Sc6AsP2Sb3 in C2/m; DFT-r2SCAN; formation energy from the elements: -1.4 eV atom⁻¹
trigonal Ni2CoV2Si4 in P3m1, no. 156; PBEsol+DMFT; largest screened d-shell local moment in the paramagnetic phase: 0.882 Bohr magnetons; largest instantaneous d-shell moment m_inst: 2.112 Bohr magnetons
Ca6Pt5Au in Immm, (001) surface, 14.7 Å film; DFT-HSE06; DOS near EF (about ±0.2 eV): 0.173 states/eV per atom
tetragonal Mn2LaBSi2 in P4/mmm, no. 123, neutral lanthanum vacancy defect, calculated in a cell of 24 atoms; PBEsol+DMFT; largest screened d-shell local moment in the paramagnetic phase: 0.984 Bohr magnetons; largest instantaneous d-shell moment m_inst: 2.110 Bohr magnetons
tetragonal MgLiFrTe2 in I-4m2, no. 119, (100) facet, 6.9 Å slab; BEEF-vdW (remark: doubtful: the cells may differ in a second way, such as a distortion that only some of them made, so their differences needn't come from the stated change); ionization energy: 4.5 eV
monoclinic Nb2HfSnS8 in P2/m, no. 10, neutral niobium vacancy defect (site 1 of 2), pure-element reservoirs, 24-atom supercell; PET-OMat-S (machine-learned potential) (remark: doubtful: it includes the strain energy of another functional's geometry); ΔEf: 4.3 eV
tetragonal In2Ca2Sr2N in I4_1/amd, no. 141, (110) facet, 7.3 Å slab; DFT-r2SCAN; average nearest-neighbour interatomic distance: 2.503 Å; separation of the film's two opposite outermost atomic planes: 6.405 Å; shortest interatomic distance: 2.183 Å
La2Pd3Zn4Al in P-4m2, neutral La-on-Pd antisite (8-fold site), 30-atom cell; DFT-HSE06; DOS near EF (about ±0.4 eV): 0.475 states/eV per atom